crystal; space group; system; theory; E_surf [J/m²]
trigonal CaTlSbCl6; No. 149; (11-20) slab, t_film = 7.0 Å; DFT (r2SCAN); 0.18
BaPd4B; Pnma; (001) surface, 11.9 Å film; SevenNet-0 (machine-learned potential); 0.68